Simulation summary

We ran r²SCAN+rVV10 on 2D NbOCl2 (monolayer, NbOI2 prototype) (at -1% biaxial strain, uniform polarization reversal at fixed lattice, s is the path length over all atoms) (remark: not checked against measurements) and found that its metal off-centring along the M–O chain axis at s = 0.03 Å is 0.06 Å, its metal off-centring along the M–O chain axis at s = 0.07 Å is 0.05 Å, its metal off-centring along the M–O chain axis at s = 0.11 Å is 0.03 Å, its metal off-centring along the M–O chain axis at s = 0.27 Å is -0.07 Å and its metal off-centring along the M–O chain axis at s = 0.42 Å is 0.00 Å.